First-principles data

Within PBEsol, SnZr2 (space group P4/nmm, no. 129) is found to have an elastic stiffness coefficient c33 of 216.5 GPa, an elastic stiffness coefficient c44 of 46.53 GPa and a Voigt-Reuss-Hill Poisson ratio ν_VRH of 0.361.